hydrogen interstitial in melt-quenched amorphous InGaZnO4 (3 K/ps), per-site values, averaged by HSE06 + transition-state theory with r²SCAN prefactors (remark: a learned potential made the glass; not checked against measurements; leaves out hops that are too fast for the theory, which lowers the mean) → log10 proton hopping rate [s⁻¹], lowest-Ea jump to a neighboring O, charge +1, 400 °C 8.3